Simulation summary

a search for other structures (r2SCAN, from learned potentials' guesses) run on PrRh3Ge7 [R-3c] finished: energy above this phase of the most stable alternative polymorph from a structure search = 88 meV atom⁻¹